Calculated properties

TaMo [Pm-3m] by DFT-LDA => density 14.43 g/cm³, mean distance to the nearest neighbour 2.746 Å, mean distance from Mo to its 8 nearest neighbours 2.746 Å, mean distance from Ta to its 8 nearest neighbours 2.746 Å
inverse Heusler Mn2RuSi [F-43m], (110) surface, 4.0 Å film by GGA-PBE => computed band gap 0.0 eV